Calculated properties

At the SevenNet-l3i5 (machine-learned potential) level, tetragonal Y4IrNi3 (I4/mmm) shows a shear modulus (VRH average) of 23.47 GPa, a Young's modulus (Voigt–Reuss–Hill average) of 64.76 GPa, a stiffness matrix element C11 of 122.1 GPa, a stiffness matrix element C12 of 79.13 GPa, a stiffness matrix element C13 of 67.45 GPa and a stiffness matrix element C33 of 134.3 GPa.
At the SevenNet-l3i5 (machine-learned potential) level, tetragonal MgAu5P (P4/mmm) shows a shear modulus (VRH average) of 12.16 GPa, a Young's modulus (Voigt–Reuss–Hill average) of 35.13 GPa, a stiffness matrix element C11 of 134.6 GPa, a stiffness matrix element C12 of 97.98 GPa, a stiffness matrix element C13 of 91.63 GPa and a stiffness matrix element C33 of 116.6 GPa.
At the r2SCAN meta-GGA level, orthorhombic InGa5Sb3As3 (Pmm2) shows a shear modulus (VRH average) of 34.95 GPa, a Young's modulus (Voigt–Reuss–Hill average) of 87.22 GPa, a Poisson's ratio (Hill) of 0.248, a Vickers hardness (empirical model) of 5.278 GPa, an isotropic aggregate VP of 4.368 km s⁻¹ and a S-wave velocity of the polycrystalline material of 2.529 km s⁻¹.
At the PET-OMat-S (machine-learned potential) level, tetragonal NdAgIn3 (I4mm) shows a shear modulus (VRH average) of 20.32 GPa, a Young's modulus (Voigt–Reuss–Hill average) of 54.74 GPa, a stiffness matrix element C11 of 75.13 GPa, a stiffness matrix element C12 of 48.26 GPa, a stiffness matrix element C13 of 49.45 GPa and a stiffness matrix element C33 of 95.46 GPa.